Simulation summary

formula; system; method; remark; result
P63/mmc AlTi4N3(0001) on Pnma YF3(010); -; r2SCAN+rVV10 with HSE06 band edges; this method failed a lab check: a barrier's change between two metals on one substrate; "Φ_Bn 3.02 eV; Φ_Bp 7.30 eV"
gadolinium monosilicide/gallium antimonide (100) interface; -; r2SCAN with HSE06 band edges; "this method failed a lab check: a barrier's change between two contacts on one III–V crystal; this method failed a lab check: a barrier's change between two nitrides or other such compounds on Si or Ge; 4f levels left out"; "Φ_Bn 0.24 eV; Φ_Bp 0.30 eV"
t-ZrO2(100) covered by orthorhombic yttrium fluoride (010); -; r2SCAN+rVV10; -; "separation work 1.26 J/m²; d_min (film–substrate) 2.06 Å; potential step due to the interface dipole 1.48 eV"
CaSn3/zinc oxide (0001) interface; -; r2SCAN; -; interfacial energy -1.68 J/m²
PtGa2/indium phosphide (110) interface; -; r2SCAN; -; interfacial energy 0.73 J/m²
tin(100) on a sodium fluoride (110) (rock salt type) substrate; -; r2SCAN+rVV10; this method failed a lab check: a work of adhesion's change between two substrates; "ideal work of separation (W_sep) 0.35 J/m²; adhesion work (no more than twice the surface energy of the metal) 0.35 J/m²; equilibrium wetting angle θ_eq 114 deg"
AgMn on amorphous HfO2; -; r2SCAN; a learned potential made the glass; "Φ_m of the separated electrode 3.992 eV; unrelaxed interfacial separation energy per unit area 0.584 J/m²"
ZrGa2 on O-terminated diamond(111); -; r2SCAN; -; interfacial energy -4.78 J/m²
crystalline AlTi on alumina, with 4.5 interfacial O atoms per nm²; -; r2SCAN; "a learned potential made the glass; this method failed its lab check"; EWF 3.740 eV
interfacial As-site Se in the Al0.25Ga0.75As/GaAs(001) heterostructure; 1.56 x 10^14 cm^-2; HSE06; -; "interfacial segregation energy relative to bulk GaAs -0.04 eV; interfacial segregation energy relative to bulk Al0.25Ga0.75As 0.01 eV; solute energy within Al0.25Ga0.75As referenced to that within GaAs -0.04 eV"
cubic iron monosilicide (110) covered by cubic Laves phase YRh2(110); -; r2SCAN+rVV10; this method failed a lab check: work of separation; separation work 4.00 J/m²
cubic lead selenide (100) covered by orthorhombic BaAg2(121); -; r2SCAN+rVV10; this method failed a lab check: work of separation; separation work 0.91 J/m²
interstitially incorporated Cl at the SiO2/Si(001) boundary, abrupt interface structure; 1.69 x 10^14 cm^-2; HSE06; "another sort of site lies lower; a nearly equal site gives another shift; this method puts another site lower; energies inside the insulator are largely the cost of charging the slab; an idealized interface; this method failed its lab check"; "ΔE (main interface site → interstitial site in Si interior) 1.32 eV; interface O-site substitution energy relative to the main interface site -1.43 eV; energy of the interstitial configuration at the interface, measured from the primary interface site -0.06 eV"
magnesium(0001) on a cobalt disilicide (111) (fluorite type) substrate; -; r2SCAN+rVV10; -; interface distance d_int 1.96 Å
GaN/Al0.5Ga0.5N on Al0.1875Ga0.8125N(0001); -; HSE06+SOC; this method failed a lab check: barrier for holes; barrier height for holes going from GaN to Al0.5Ga0.5N 0.381 eV
Zn0.25Cd0.5Mg0.25S/gallium arsenide on GaAs(110); -; HSE06+SOC; this method failed a lab check: barrier for electrons; barrier height for electrons going from Zn0.25Cd0.5Mg0.25S to GaAs 0.149 eV